With ωB97M-V/SMD//B3LYP-D4, we obtain for Si–O bond cleavage in Si(OSiH3)F2-OSiH3 (SiO2 cluster model) by HF with HCl in aqueous solution (extra explicit H2O: 3, etchant: 1 mol/L, preassociated, mechanism: associative) (remark: this method missed its lab check) a gas-phase electronic energy component of the Gibbs free energy of activation at 25 °C of -22.9 kJ mol⁻¹, an implicit solvation term in ΔG‡ (25 °C) of 0.4 kJ mol⁻¹, a ZPE contribution to ΔG‡ at 25 °C of 9.9 kJ mol⁻¹, a thermal enthalpy component of the free energy barrier at 25 °C of -1.5 kJ mol⁻¹ and an entropy correction (-TΔS) to the Gibbs activation energy at 25 °C of 61.4 kJ mol⁻¹.

With ωB97M-V/SMD//B3LYP-D4, we obtain for the aqueous oxidation of the Si-Si bond of SiF-Si under the dimer of a nine-atom cage cut from Si(100) and capped with H (a cluster model of silicon) by H2O2 (3 further explicit waters, etchant at 1 mol/L, multistep oxidation) (remark: this method missed its lab check) a gas-phase electronic energy component of the Gibbs free energy of activation at 25 °C of 25.8 kJ mol⁻¹, an implicit solvation term in ΔG‡ (25 °C) of 3.5 kJ mol⁻¹, a ZPE contribution to ΔG‡ at 25 °C of -2.0 kJ mol⁻¹, a thermal enthalpy component of the free energy barrier at 25 °C of -1.5 kJ mol⁻¹ and an entropy correction (-TΔS) to the Gibbs activation energy at 25 °C of 58.8 kJ mol⁻¹.

Calculations on the aqueous cleavage of the Si-O bond of Si(OH)3-OSi(OH)3 (a cluster model of SiO2) by H2F3⁻ (3 further explicit waters, etchant at 1 mol/L, associative path) with ωB97M-V/SMD//B3LYP-D4 (remark: this method missed its lab check) yield a gas-phase electronic energy component of the Gibbs free energy of activation at 25 °C of 35.8 kJ mol⁻¹, an implicit solvation term in ΔG‡ (25 °C) of -2.5 kJ mol⁻¹, a ZPE contribution to ΔG‡ at 25 °C of -1.2 kJ mol⁻¹, a thermal enthalpy component of the free energy barrier at 25 °C of -2.6 kJ mol⁻¹ and an entropy correction (-TΔS) to the Gibbs activation energy at 25 °C of 6.3 kJ mol⁻¹.

With ωB97M-V/SMD//B3LYP-D4, we obtain for the aqueous cleavage of the Si-O bond of Si(OH)3-OAs(OH)2 (a cluster model of arsenic-doped oxide) by water (model with 3 extra explicit waters, reacting associatively in pure water) (remark: this method missed its lab check) a gas-phase electronic energy component of the Gibbs free energy of activation at 25 °C of 14.4 kJ mol⁻¹, an implicit solvation term in ΔG‡ (25 °C) of 13.0 kJ mol⁻¹, a ZPE contribution to ΔG‡ at 25 °C of 4.1 kJ mol⁻¹, a thermal enthalpy component of the free energy barrier at 25 °C of -4.4 kJ mol⁻¹ and an entropy correction (-TΔS) to the Gibbs activation energy at 25 °C of 53.5 kJ mol⁻¹.

Calculations on F⁻-induced scission of the Ge-H bond of Ge(GeH3)(OH)2-H (a Ge model cluster) in water (3 additional explicit water molecules, 1 M etchant, associative mechanism) with ωB97M-V/SMD//B3LYP-D4 (remark: this method missed its lab check; ωB97M-V's barriers for Ge and SiGe are far above those from measured etch rates) yield a gas-phase electronic energy component of the Gibbs free energy of activation at 25 °C of 18.3 kJ mol⁻¹, an implicit solvation term in ΔG‡ (25 °C) of 73.7 kJ mol⁻¹, a ZPE contribution to ΔG‡ at 25 °C of -5.7 kJ mol⁻¹, a thermal enthalpy component of the free energy barrier at 25 °C of -4.3 kJ mol⁻¹ and an entropy correction (-TΔS) to the Gibbs activation energy at 25 °C of 64.2 kJ mol⁻¹.

With ωB97M-V/SMD//B3LYP-D4, we obtain for the aqueous cleavage of the Si-Si bond of Si(SiH3)(CH3)(OH)-SiH3 (a cluster model of silicon with carbon) by HF (3 further explicit waters, etchant at 1 mol/L, associative path) (remark: this method missed its lab check) a gas-phase electronic energy component of the Gibbs free energy of activation at 25 °C of 87.5 kJ mol⁻¹, an implicit solvation term in ΔG‡ (25 °C) of -57.3 kJ mol⁻¹, a ZPE contribution to ΔG‡ at 25 °C of 4.9 kJ mol⁻¹, a thermal enthalpy component of the free energy barrier at 25 °C of 1.0 kJ mol⁻¹ and an entropy correction (-TΔS) to the Gibbs activation energy at 25 °C of 47.5 kJ mol⁻¹.

Calculations on the rupture of the Si–N linkage of Si(NHSiH3)2(NH2)–NHSiH3 (a molecular model of silicon nitride) on reaction with the F⁻ ion in water (3 additional explicit water molecules, 1 M etchant, associative mechanism) with ωB97M-V/SMD//B3LYP-D4 (remark: this method missed its lab check; ωB97M-V's Si-N barriers are far below those from measured etch rates) yield a gas-phase electronic energy component of the Gibbs free energy of activation at 25 °C of -38.9 kJ mol⁻¹, an implicit solvation term in ΔG‡ (25 °C) of 40.7 kJ mol⁻¹, a ZPE contribution to ΔG‡ at 25 °C of 11.9 kJ mol⁻¹, a thermal enthalpy component of the free energy barrier at 25 °C of -5.6 kJ mol⁻¹ and an entropy correction (-TΔS) to the Gibbs activation energy at 25 °C of 69.1 kJ mol⁻¹.

With ωB97M-V/SMD//B3LYP-D4, we obtain for the wet-etch step in which aqueous HF2⁻ breaks the Si-H bond of SiGe (modeled as the cluster SiH(GeH3)2-H) (3 additional explicit water molecules, 1 M etchant, associative mechanism) (remark: this method missed its lab check) a gas-phase electronic energy component of the Gibbs free energy of activation at 25 °C of -31.9 kJ mol⁻¹, an implicit solvation term in ΔG‡ (25 °C) of 61.4 kJ mol⁻¹, a ZPE contribution to ΔG‡ at 25 °C of 0.1 kJ mol⁻¹, a thermal enthalpy component of the free energy barrier at 25 °C of 2.3 kJ mol⁻¹ and an entropy correction (-TΔS) to the Gibbs activation energy at 25 °C of 47.9 kJ mol⁻¹.

Calculations on the cleavage of the Si-O bond in the hydrogen silsesquioxane model cluster SiH(OH)2-OSiH3 by aqueous HF2⁻ (3 additional explicit water molecules, 1 M etchant, associative mechanism) with ωB97M-V/SMD//B3LYP-D4 (remark: this method missed its lab check) yield a gas-phase electronic energy component of the Gibbs free energy of activation at 25 °C of -94.6 kJ mol⁻¹, an implicit solvation term in ΔG‡ (25 °C) of 64.2 kJ mol⁻¹, a ZPE contribution to ΔG‡ at 25 °C of 12.5 kJ mol⁻¹, a thermal enthalpy component of the free energy barrier at 25 °C of -1.7 kJ mol⁻¹ and an entropy correction (-TΔS) to the Gibbs activation energy at 25 °C of 55.7 kJ mol⁻¹.

With ωB97M-V/SMD//B3LYP-D4, we obtain for the aqueous oxidation of the Si-Si bond of SiH2(OH)-Si(GeH3)3 (a cluster model of SiGe) by HO2⁻ (3 further explicit waters, etchant at 1 mol/L, multistep oxidation) (remark: this method missed its lab check) a gas-phase electronic energy component of the Gibbs free energy of activation at 25 °C of 3.8 kJ mol⁻¹, an implicit solvation term in ΔG‡ (25 °C) of 20.2 kJ mol⁻¹, a ZPE contribution to ΔG‡ at 25 °C of 1.6 kJ mol⁻¹, a thermal enthalpy component of the free energy barrier at 25 °C of -2.9 kJ mol⁻¹ and an entropy correction (-TΔS) to the Gibbs activation energy at 25 °C of 5.8 kJ mol⁻¹.

With ωB97M-V/SMD//B3LYP-D4, we obtain for the aqueous cleavage of the Si-C bond of Si(NH2)3-CH2SiH3 (a cluster model of SiCN) by HF (3 further explicit waters, etchant at 1 mol/L, associative path) (remark: this method missed its lab check; probably overstates the barrier, as another protonated group would leave first) a gas-phase electronic energy component of the Gibbs free energy of activation at 25 °C of 64.6 kJ mol⁻¹, an implicit solvation term in ΔG‡ (25 °C) of 72.7 kJ mol⁻¹, a ZPE contribution to ΔG‡ at 25 °C of -11.5 kJ mol⁻¹, a thermal enthalpy component of the free energy barrier at 25 °C of 1.4 kJ mol⁻¹ and an entropy correction (-TΔS) to the Gibbs activation energy at 25 °C of -3.2 kJ mol⁻¹.

Calculations on the aqueous cleavage of the Si-O bond of Si(OH)2F-OSi(OH)3 (a cluster model of SiO2) by HF (3 further explicit waters, etchant at 1 mol/L, associative path) with ωB97M-V/SMD//B3LYP-D4 (remark: this method missed its lab check) yield a gas-phase electronic energy component of the Gibbs free energy of activation at 25 °C of -43.4 kJ mol⁻¹, an implicit solvation term in ΔG‡ (25 °C) of 5.4 kJ mol⁻¹, a ZPE contribution to ΔG‡ at 25 °C of 15.1 kJ mol⁻¹, a thermal enthalpy component of the free energy barrier at 25 °C of -5.8 kJ mol⁻¹ and an entropy correction (-TΔS) to the Gibbs activation energy at 25 °C of 65.8 kJ mol⁻¹.

With ωB97M-V/SMD//B3LYP-D4, we obtain for the aqueous Si-Si bond oxidation reaction SiH2(SiH3)-SiH3 + HOCl (cluster model of silicon) (microsolvated by 3 additional waters, 1 mol/L etchant, concerted oxidation) (remark: this method missed its lab check) a gas-phase electronic energy component of the Gibbs free energy of activation at 25 °C of 115.1 kJ mol⁻¹, an implicit solvation term in ΔG‡ (25 °C) of -58.4 kJ mol⁻¹, a ZPE contribution to ΔG‡ at 25 °C of 4.1 kJ mol⁻¹, a thermal enthalpy component of the free energy barrier at 25 °C of -2.1 kJ mol⁻¹ and an entropy correction (-TΔS) to the Gibbs activation energy at 25 °C of 55.0 kJ mol⁻¹.

With ωB97M-V/SMD//B3LYP-D4, we obtain for the aqueous cleavage of the Ti-N bond of Ti(OH)3-NHTi(OH)3 (a cluster model of the oxidised surface of a nitride of Ti) by H2SO4 (3 further explicit waters, etchant at 1 mol/L, its parts already together, a path on which the metal first binds the new group) (remark: this method missed its lab check; rough, as its top isn't a saddle; the metal has fewer neighbors than in many solids, so may react far more easily than its film; the metal may hold too few waters; ωB97M-V's barriers on metals are below measured ones; forms with a further bridge, which can be much lower, were left out) a gas-phase electronic energy component of the Gibbs free energy of activation at 25 °C of 84.9 kJ mol⁻¹, an implicit solvation term in ΔG‡ (25 °C) of -30.9 kJ mol⁻¹, a ZPE contribution to ΔG‡ at 25 °C of -8.3 kJ mol⁻¹, a thermal enthalpy component of the free energy barrier at 25 °C of 3.6 kJ mol⁻¹ and an entropy correction (-TΔS) to the Gibbs activation energy at 25 °C of -8.6 kJ mol⁻¹.

With ωB97M-V/SMD//B3LYP-D4, we obtain for the aqueous Si-Si bond oxidation reaction SiH2(OH)-SiH2SiH3 + H2O2 (cluster model of silicon) (reactants plus 3 explicit H2O, etchant conc. 1 M, multistep oxidative route) (remark: this method missed its lab check) a gas-phase electronic energy component of the Gibbs free energy of activation at 25 °C of -7.2 kJ mol⁻¹, an implicit solvation term in ΔG‡ (25 °C) of 53.2 kJ mol⁻¹, a ZPE contribution to ΔG‡ at 25 °C of 3.8 kJ mol⁻¹, a thermal enthalpy component of the free energy barrier at 25 °C of -4.6 kJ mol⁻¹ and an entropy correction (-TΔS) to the Gibbs activation energy at 25 °C of 62.0 kJ mol⁻¹.

With ωB97M-V/SMD//B3LYP-D4, we obtain for the Si-N cleavage reaction in silicon nitride wet etching by aqueous OH⁻ (model cluster Si(NH2)2F-NHSiH3) (2 additional explicit water molecules, 1 M etchant, associative mechanism) (remark: this method missed its lab check; ωB97M-V's Si-N barriers are far below those from measured etch rates) a gas-phase electronic energy component of the Gibbs free energy of activation at 25 °C of -75.0 kJ mol⁻¹, an implicit solvation term in ΔG‡ (25 °C) of 59.5 kJ mol⁻¹, a ZPE contribution to ΔG‡ at 25 °C of 12.1 kJ mol⁻¹, a thermal enthalpy component of the free energy barrier at 25 °C of -2.9 kJ mol⁻¹ and an entropy correction (-TΔS) to the Gibbs activation energy at 25 °C of 55.6 kJ mol⁻¹.

With ωB97M-V/SMD//B3LYP-D4, we obtain for the aqueous cleavage of the Si-O bond of Si(CH3)3-OSi(OH)3 (a cluster model of a silylated oxide or low-k film) by water (helped by H2PO4⁻) (explicit solvation by 3 extra waters, 1 molar etchant, direct channel, not via an adduct) (remark: this method missed its lab check) a gas-phase electronic energy component of the Gibbs free energy of activation at 25 °C of 76.7 kJ mol⁻¹, an implicit solvation term in ΔG‡ (25 °C) of -30.8 kJ mol⁻¹, a ZPE contribution to ΔG‡ at 25 °C of 4.7 kJ mol⁻¹, a thermal enthalpy component of the free energy barrier at 25 °C of -1.2 kJ mol⁻¹ and an entropy correction (-TΔS) to the Gibbs activation energy at 25 °C of 58.1 kJ mol⁻¹.

With ωB97M-V/SMD//B3LYP-D4, we obtain for Si–H bond cleavage in the silicon cluster model SiH(SiH3)2-H by HF2⁻ in aqueous solution (1 further explicit water, etchant at 1 mol/L, associative path) (remark: this method missed its lab check; B3LYP-D4 and ωB97M-V disagree, so the saddle may be misplaced; with so few waters the separated reactants lie too high, so the etchant seems too reactive) a gas-phase electronic energy component of the Gibbs free energy of activation at 25 °C of -40.8 kJ mol⁻¹, an implicit solvation term in ΔG‡ (25 °C) of 79.6 kJ mol⁻¹, a ZPE contribution to ΔG‡ at 25 °C of 2.5 kJ mol⁻¹, a thermal enthalpy component of the free energy barrier at 25 °C of 4.0 kJ mol⁻¹ and an entropy correction (-TΔS) to the Gibbs activation energy at 25 °C of 38.2 kJ mol⁻¹.

With ωB97M-V/SMD//B3LYP-D4, we obtain for the cleavage of the Si-N bond in Si(OH)3-NHSiH3 (Si3N4 cluster model) by aqueous F⁻ in the presence of NH4⁺ (extra explicit H2O: 3, etchant: 1 mol/L, preassociated, mechanism: associative) (remark: this method missed its lab check; ωB97M-V's Si-N barriers are far below those from measured etch rates) a gas-phase electronic energy component of the Gibbs free energy of activation at 25 °C of -80.1 kJ mol⁻¹, an implicit solvation term in ΔG‡ (25 °C) of 54.5 kJ mol⁻¹, a ZPE contribution to ΔG‡ at 25 °C of 6.2 kJ mol⁻¹, a thermal enthalpy component of the free energy barrier at 25 °C of -3.1 kJ mol⁻¹ and an entropy correction (-TΔS) to the Gibbs activation energy at 25 °C of 61.0 kJ mol⁻¹.

With ωB97M-V/SMD//B3LYP-D4, we obtain for the Si-N cleavage reaction in silicon nitride wet etching by aqueous H2F3⁻ (model cluster Si(OH)3-N(SiH3)2) (3 additional explicit water molecules, 1 M etchant, associative mechanism) (remark: this method missed its lab check; ωB97M-V's Si-N barriers are far below those from measured etch rates) a gas-phase electronic energy component of the Gibbs free energy of activation at 25 °C of -71.6 kJ mol⁻¹, an implicit solvation term in ΔG‡ (25 °C) of 42.4 kJ mol⁻¹, a ZPE contribution to ΔG‡ at 25 °C of 15.2 kJ mol⁻¹, a thermal enthalpy component of the free energy barrier at 25 °C of -4.3 kJ mol⁻¹ and an entropy correction (-TΔS) to the Gibbs activation energy at 25 °C of 68.5 kJ mol⁻¹.

With ωB97M-V/SMD//B3LYP-D4, we obtain for the wet-etch step in which aqueous F⁻ breaks the Ti-O bond of the TiO2 cluster model Ti(OH)2F-OTi(OH)3 (1 M etchant, 3 more waters treated explicitly, bond from the metal to the incoming group forms first) (remark: this method missed its lab check; the metal has fewer neighbors than in many solids, so may react far more easily than its film; the metal may hold too few waters; ωB97M-V's barriers on metals are below measured ones; forms with a further bridge, which can be much lower, were left out) a gas-phase electronic energy component of the Gibbs free energy of activation at 25 °C of 27.4 kJ mol⁻¹, an implicit solvation term in ΔG‡ (25 °C) of 26.2 kJ mol⁻¹, a ZPE contribution to ΔG‡ at 25 °C of -7.4 kJ mol⁻¹, a thermal enthalpy component of the free energy barrier at 25 °C of -0.9 kJ mol⁻¹ and an entropy correction (-TΔS) to the Gibbs activation energy at 25 °C of 1.0 kJ mol⁻¹.

With ωB97M-V/SMD//B3LYP-D4, we obtain for the aqueous cleavage of the Sn-O bond of Sn(OH)3-OSn(OH)3 (a cluster model of SnO2) by acid hydrolysis with H3O⁺ (4 further explicit waters, etchant at 1 mol/L, hydrolysis) (remark: this method missed its lab check; the metal has fewer neighbors than in many solids, so may react far more easily than its film; the metal may hold too few waters; ωB97M-V's barriers on metals are below measured ones; forms with a further bridge, which can be much lower, were left out) a gas-phase electronic energy component of the Gibbs free energy of activation at 25 °C of 30.9 kJ mol⁻¹, an implicit solvation term in ΔG‡ (25 °C) of 9.6 kJ mol⁻¹, a ZPE contribution to ΔG‡ at 25 °C of 0.6 kJ mol⁻¹, a thermal enthalpy component of the free energy barrier at 25 °C of -1.0 kJ mol⁻¹ and an entropy correction (-TΔS) to the Gibbs activation energy at 25 °C of 1.2 kJ mol⁻¹.

With ωB97M-V/SMD//B3LYP-D4, we obtain for the aqueous cleavage of the Ga-O bond of Ga(OH)2(H2O)-OSn(OH)3 (a cluster model of an oxide of In, Ga, Zn or Sn, such as IGZO or ITO) by HF2⁻ (1 M etchant, 3 more waters treated explicitly, bond from the metal to the incoming group forms first) (remark: this method missed its lab check; the metal has fewer neighbors than in many solids, so may react far more easily than its film; the metal may hold too few waters; ωB97M-V's barriers on metals are below measured ones; forms with a further bridge, which can be much lower, were left out) a gas-phase electronic energy component of the Gibbs free energy of activation at 25 °C of -17.5 kJ mol⁻¹, an implicit solvation term in ΔG‡ (25 °C) of 33.0 kJ mol⁻¹, a ZPE contribution to ΔG‡ at 25 °C of 0.5 kJ mol⁻¹, a thermal enthalpy component of the free energy barrier at 25 °C of -3.6 kJ mol⁻¹ and an entropy correction (-TΔS) to the Gibbs activation energy at 25 °C of 7.0 kJ mol⁻¹.

With ωB97M-V/SMD//B3LYP-D4, we obtain for the aqueous cleavage of the Ga-O bond of [Ga(OH)3-OSi(OH)3]⁻ (a cluster model of a silicate of Ga) by acid hydrolysis with H3O⁺ (3 additional explicit water molecules, 1 M etchant, hydrolysis) (remark: this method missed its lab check; the metal has fewer neighbors than in many solids, so may react far more easily than its film; the metal may hold too few waters; ωB97M-V's barriers on metals are below measured ones; forms with a further bridge, which can be much lower, were left out) a gas-phase electronic energy component of the Gibbs free energy of activation at 25 °C of 67.0 kJ mol⁻¹, an implicit solvation term in ΔG‡ (25 °C) of -28.9 kJ mol⁻¹, a ZPE contribution to ΔG‡ at 25 °C of -5.0 kJ mol⁻¹, a thermal enthalpy component of the free energy barrier at 25 °C of -0.5 kJ mol⁻¹ and an entropy correction (-TΔS) to the Gibbs activation energy at 25 °C of 0.1 kJ mol⁻¹.

With ωB97M-V/SMD//B3LYP-D4, we obtain for aqueous-phase Si–N bond cleavage by H2O, aided by ethylenediamine, in the SiN_x model cluster Si(NHSiH3)2F-NHSiH3 (3 additional explicit water molecules, 1 M etchant, associative mechanism) (remark: this method missed its lab check; ωB97M-V's Si-N barriers are far below those from measured etch rates) a gas-phase electronic energy component of the Gibbs free energy of activation at 25 °C of -30.9 kJ mol⁻¹, an implicit solvation term in ΔG‡ (25 °C) of 7.9 kJ mol⁻¹, a ZPE contribution to ΔG‡ at 25 °C of 9.1 kJ mol⁻¹, a thermal enthalpy component of the free energy barrier at 25 °C of -1.0 kJ mol⁻¹ and an entropy correction (-TΔS) to the Gibbs activation energy at 25 °C of 58.1 kJ mol⁻¹.

With ωB97M-V/SMD//B3LYP-D4, we obtain for the aqueous cleavage of the B-N bond of B(OH)2-NHSiH3 (a cluster model of SiBN) by water (helped by H3PO4) (3 further explicit waters, etchant at 1 mol/L, associative path) (remark: this method missed its lab check) a gas-phase electronic energy component of the Gibbs free energy of activation at 25 °C of 16.3 kJ mol⁻¹, an implicit solvation term in ΔG‡ (25 °C) of -23.1 kJ mol⁻¹, a ZPE contribution to ΔG‡ at 25 °C of 13.2 kJ mol⁻¹, a thermal enthalpy component of the free energy barrier at 25 °C of -1.1 kJ mol⁻¹ and an entropy correction (-TΔS) to the Gibbs activation energy at 25 °C of 55.4 kJ mol⁻¹.

Calculations on H3PO4-mediated Ga–N bond scission in the GaN model cluster GaCl2(H2O)-NH2 in water (1 M etchant, 3 more waters treated explicitly, bond from the metal to the incoming group forms first) with ωB97M-V/SMD//B3LYP-D4 (remark: this method missed its lab check; the metal has fewer neighbors than in many solids, so may react far more easily than its film; the metal may hold too few waters; ωB97M-V's barriers on metals are below measured ones) yield a gas-phase electronic energy component of the Gibbs free energy of activation at 25 °C of 72.2 kJ mol⁻¹, an implicit solvation term in ΔG‡ (25 °C) of -9.3 kJ mol⁻¹, a ZPE contribution to ΔG‡ at 25 °C of -5.4 kJ mol⁻¹, a thermal enthalpy component of the free energy barrier at 25 °C of -1.9 kJ mol⁻¹ and an entropy correction (-TΔS) to the Gibbs activation energy at 25 °C of 3.7 kJ mol⁻¹.

With ωB97M-V/SMD//B3LYP-D4, we obtain for Ge-Ge bond breaking by HF in aqueous germanium etching (cluster model GeH2(OH)-GeH3) (3 additional explicit water molecules, 1 M etchant, associative mechanism) (remark: this method missed its lab check; ωB97M-V's barriers for Ge and SiGe are far above those from measured etch rates) a gas-phase electronic energy component of the Gibbs free energy of activation at 25 °C of 139.6 kJ mol⁻¹, an implicit solvation term in ΔG‡ (25 °C) of -45.7 kJ mol⁻¹, a ZPE contribution to ΔG‡ at 25 °C of -0.4 kJ mol⁻¹, a thermal enthalpy component of the free energy barrier at 25 °C of 0.8 kJ mol⁻¹ and an entropy correction (-TΔS) to the Gibbs activation energy at 25 °C of 46.6 kJ mol⁻¹.

Calculations on the aqueous Ge–H oxidation reaction between CH3C(O)OOH and the Ge(GeH3)2(OH)-H cluster model of Ge (microsolvated by 3 additional waters, 1 mol/L etchant, concerted oxidation) with ωB97M-V/SMD//B3LYP-D4 (remark: this method missed its lab check; B3LYP-D4 and ωB97M-V disagree, so the saddle may be misplaced; probably too high, as this functional overestimates saddles with a long O-O bond; ωB97M-V's barriers for Ge and SiGe are far above those from measured etch rates) yield a gas-phase electronic energy component of the Gibbs free energy of activation at 25 °C of 61.7 kJ mol⁻¹, an implicit solvation term in ΔG‡ (25 °C) of 3.2 kJ mol⁻¹, a ZPE contribution to ΔG‡ at 25 °C of -1.5 kJ mol⁻¹, a thermal enthalpy component of the free energy barrier at 25 °C of 1.6 kJ mol⁻¹ and an entropy correction (-TΔS) to the Gibbs activation energy at 25 °C of 49.5 kJ mol⁻¹.

With ωB97M-V/SMD//B3LYP-D4, we obtain for the aqueous cleavage of the B-O bond of B(OH)2-OSi(OH)3 (a cluster model of borosilicate glass) by water (helped by acetic acid) (3 additional explicit water molecules, 1 M etchant, associative mechanism) (remark: this method missed its lab check) a gas-phase electronic energy component of the Gibbs free energy of activation at 25 °C of -30.9 kJ mol⁻¹, an implicit solvation term in ΔG‡ (25 °C) of 9.1 kJ mol⁻¹, a ZPE contribution to ΔG‡ at 25 °C of 8.8 kJ mol⁻¹, a thermal enthalpy component of the free energy barrier at 25 °C of -4.0 kJ mol⁻¹ and an entropy correction (-TΔS) to the Gibbs activation energy at 25 °C of 63.7 kJ mol⁻¹.

Calculations on the aqueous cleavage of the Ga-N bond of [Ga(OH)3-NH2]⁻ (a cluster model of GaN in an alkali) by acid hydrolysis with H3O⁺ (3 additional explicit water molecules, 1 M etchant, hydrolysis) with ωB97M-V/SMD//B3LYP-D4 (remark: this method missed its lab check; the metal has fewer neighbors than in many solids, so may react far more easily than its film; the metal may hold too few waters; ωB97M-V's barriers on metals are below measured ones) yield a gas-phase electronic energy component of the Gibbs free energy of activation at 25 °C of 13.7 kJ mol⁻¹, an implicit solvation term in ΔG‡ (25 °C) of 32.2 kJ mol⁻¹, a ZPE contribution to ΔG‡ at 25 °C of -6.5 kJ mol⁻¹, a thermal enthalpy component of the free energy barrier at 25 °C of -0.3 kJ mol⁻¹ and an entropy correction (-TΔS) to the Gibbs activation energy at 25 °C of -0.2 kJ mol⁻¹.

Calculations on the aqueous cleavage of the Zn-O bond of Zn(OH)(H2O)2-OSn(OH)3 (a cluster model of an oxide of In, Ga, Zn or Sn, such as IGZO or ITO) by OH⁻ (3 further explicit waters, etchant at 1 mol/L, hydrolysis) with ωB97M-V/SMD//B3LYP-D4 (remark: this method missed its lab check; the metal has fewer neighbors than in many solids, so may react far more easily than its film; the metal may hold too few waters; ωB97M-V's barriers on metals are below measured ones; forms with a further bridge, which can be much lower, were left out) yield a gas-phase electronic energy component of the Gibbs free energy of activation at 25 °C of 14.8 kJ mol⁻¹, an implicit solvation term in ΔG‡ (25 °C) of 37.8 kJ mol⁻¹, a ZPE contribution to ΔG‡ at 25 °C of 4.0 kJ mol⁻¹, a thermal enthalpy component of the free energy barrier at 25 °C of -3.3 kJ mol⁻¹ and an entropy correction (-TΔS) to the Gibbs activation energy at 25 °C of 6.4 kJ mol⁻¹.